Simulation summary

formula & functional & remark & dissociation energy at 0 K [eV] \\
\hline
InFI⁺ → F⁺ + InI in the gas phase & ωB97M-V//ωB97X-D3(BJ) & not checked against measurements & 12.30 \\